Computed values

crystal, space group, method, absolute value of the piezoelectric charge constant d_33 along the c axis [pC/N]
Na5Ba4SrMg5Ga5Se20, I-4, "r²SCAN, for one domain at 0 K", 0.0